{"compound": "SrPbSn2O6", "space_group": "Amm2", "method": "MACE-MPA-0 (machine-learned potential)", "lowest zone-center optical phonon frequency (negative if imaginary) [cm⁻¹]": -46.92}
{"compound": "CdZnSSe", "space_group": "Pmm2", "system": "-0.8% uniaxial strain along [001]", "method": "DFT-PBE", "a-axis lattice constant [Å]": 4.087, "unit-cell parameter b [Å]": 4.138, "c-axis lattice parameter [Å]": 5.838, "volumetric mass density [g/cm³]": 4.858, "avg. NN distance r_NN [Å]": 2.462, "d_min(Se–first shell) [Å]": 2.485}
{"compound": "FePdPtNi", "space_group": "Pmmm", "method": "DFT-PBEsol", "magnetic moment [μ_B/atom]": 1.2}
{"compound": "Li2GaAlGe2", "space_group": "R3m", "method": "DFT-HSE06", "computed band gap [eV]": 0.5}
{"compound": "SnS2 (tin(IV) sulfide)", "system": "nanosheet, +4% uniaxial strain along the shortest lattice vector, other dimensions fixed", "method": "PBEsol0", "computed band gap [eV]": 2.9}
{"compound": "Sr2ZrFeO6", "space_group": "Fm-3m", "system": "+1.6% strain along [110], no Poisson relaxation", "method": "MACE-MPA-0 (machine-learned potential)", "E_strain [meV per atom]": 1.853, "uniaxial stress (tension positive) [GPa]": 2.789}
{"compound": "MnPdCo2", "space_group": "P4mm", "method": "DFT-PBEsol", "magnetic moment [μ_B/atom]": 1.7}
{"compound": "Sr3HfTiO7", "space_group": "I4mm", "method": "DFT-r2SCAN", "computed band gap [eV]": 2.3}